Computed values

crystal & space group & case & functional & remark & result \\
\hline
tetragonal RhLaBN & P4/nmm & (001) surface plane, t_film = 22.4 Å & r2SCAN & - & E_surf 1.0 J/m2 \\
MgSc2MnO6 & R-3 & - & HSE06 & - & maximum local spin moment 2.740 μB \\
monoclinic GaIn2Ag8 & C2/m & - & MACE-MPA-0 (machine-learned potential) & - & bulk modulus B 72 GPa \\
rhombohedral V2TiZrN4 & R-3m & B(N) center (next to 3 Ti and 3 Zr), 4.17% B-doped & r2SCAN & doubtful: the cells may differ in a second way, such as a distortion that only some of them made, so their differences needn't come from the stated change & cell parameter a 3.036 angstrom; unit-cell parameter c 58.79 angstrom; average bond length at the dopant site (6 nearest neighbors) 2.193 angstrom; volume change per atom 1.138 % \\
tetragonal GaIr2Ti & I4/mmm & - & PBEsol & - & V/N 14 A^3/atom \\
Sc8P3S4O & R-3m & C substituting for P, 1 in 6 & MACE-MPA-0 (machine-learned potential) & - & substitution energy 1.4 eV \\
CrRaS2 & - & (001) surface slab, around 9 Å in thickness, indices relative to the ordered structure's axes, outermost S exchanged for O & r2SCAN & - & electronic density of states near the Fermi level (within about 0.2 eV) 0.140 states/eV per atom; spin polarization P close to the Fermi level 98.15 %; maximum local spin moment 2.939 μB \\
monoclinic Zn5Cu6Ge & P2/m & (001) surface plane, t_film = 19.1 Å & vdW-DF3-opt1 & - & workfunction 4.9 eV \\
trigonal WPtSrO6 & P312 & - & HSE06 & - & cell parameter a 5.229 angstrom; unit-cell parameter c 5.351 angstrom \\
tetragonal Al3Fe2Mn & P4/mmm & - & PBEsol+DMFT & - & calculated energy gap 0.0 eV \\
triclinic CaBa2B2Se5S & P1 & - & HSE06 & - & mass per unit volume 4.242 g/cm^3; nearest-neighbor distance averaged over all atoms 2.252 angstrom; cell parameter a 6.816 angstrom; b-axis lattice constant 6.867 angstrom; unit-cell parameter c 8.290 angstrom; ⟨dNN⟩ for S 1.801 angstrom \\
hexagonal SrHOBr & P63mc & (11-20) surface plane, t_film = 4.1 Å & PBEsol & - & calculated Eg (direct) 4.221 eV \\
monoclinic MoOCl3 & P21/c & - & r2SCAN+rVV10 & - & maximum local spin moment 0.452 μB \\
InBiO2 & - & (10-10) film, about 9 Å thick (on the ordered crystal's own axes), with Au for the outermost Bi & HISS+SOC & doubtful & electronic density of states near the Fermi level (within about 0.2 eV) 0.175 states/eV per atom \\
Hf4FeCu3 & Pmmm & Pd substituting for Cu (next to 4 Cu, 2 Fe and 8 Hf), 1 in 12 & PBEsol & - & electronic density of states near the Fermi level (within about 0.4 eV) 0.800 states/eV per atom \\
monoclinic Y6PAs5 & C2/m & Zr(Y) center (site 1 of 2), 1-in-18 replacement & r2SCAN & doubtful & electronic density of states near the Fermi level (within about 0.4 eV) 0.126 states/eV per atom \\